DFT results

Crystal; Case; Method; Remark; Result
solid In(acac)3; molecular crystal, space group P21/c, 4 formula units per primitive cell, hypothetical packing copied from the Cr analogue; PBE0-D4//rev-vdW-DF2; the same calculation in rev-vdW-DF2 missed its lab check on differences between like compounds; "ΔE_sub (static, no vibrations) 128.2 kJ/mol; enthalpy of sublimation at 298 K 123.9 kJ/mol; D4 vdW part of the vibrationless sublimation energy 136.6 kJ/mol"
solid Pd(C9H5F5NO)2 (C9H5F5NO has SMILES [O-]C(=Cc1ccccn1)C(F)(F)C(F)(F)F); molecular crystal, space group P21/c, 2 formula units per primitive cell; PBE0-D4//rev-vdW-DF2; the same calculation in rev-vdW-DF2 missed its lab check on differences between like compounds; "ΔE_sub (static, no vibrations) 148.3 kJ/mol; sublimation enthalpy at 298 K, estimated as the static lattice energy magnitude minus 2RT 143.4 kJ/mol; D4 vdW part of the vibrationless sublimation energy 169.2 kJ/mol"
solid Ga(NH3)Cl3; molecular crystal, space group Pbca, 8 formula units per primitive cell, hypothetical packing copied from the Al analogue; rev-vdW-DF2; "this method missed its lab check on differences between like compounds; a free molecule has an imaginary mode; this functional's sublimation energies depend on the pseudopotentials"; "ΔE_sub (static, no vibrations) 110.5 kJ/mol; enthalpy of sublimation at 298 K 105.5 kJ/mol; negative of the intermolecular contribution to the lattice energy (−U_inter) 123.5 kJ/mol; monomer relaxation energy E(optimized) − E(crystal geometry) -12.9 kJ/mol"
solid Hf(C5H5)(NMe2)2Cl; molecular crystal, space group P21/c, 4 formula units per primitive cell, hypothetical packing copied from the Ti analogue; rev-vdW-DF2; "this method missed its lab check on differences between like compounds; this functional's sublimation energies depend on the pseudopotentials"; "ΔE_sub (static, no vibrations) 96.9 kJ/mol; sublimation enthalpy at 298 K, estimated as the static lattice energy magnitude minus 2RT 91.9 kJ/mol; negative of the intermolecular contribution to the lattice energy (−U_inter) 102.5 kJ/mol; monomer relaxation energy E(optimized) − E(crystal geometry) -5.6 kJ/mol"